{"formula": "Zn₃FeO₄", "sg": "C222, no. 21", "xc": "r2SCAN+U", "largest atom-resolved magnetic moment [μB]": 3.38, "magnetization [T]": 0.00, "absolute value of the spin polarization at E_F [%]": 0.00, "E(lowest non-FM order) − E(FM) [meV per magnetic atom]": -32}
{"formula": "ScZrPt6", "sg": "R-3m", "xc": "DFT-r2SCAN", "density [g/cm3]": 16.96, "E_hull (compound itself excluded from the hull) [meV per atom]": -3, "cohesive energy of the solid [eV/atom]": 6.61, "D(E_F) [per eV per atom]": 0.42}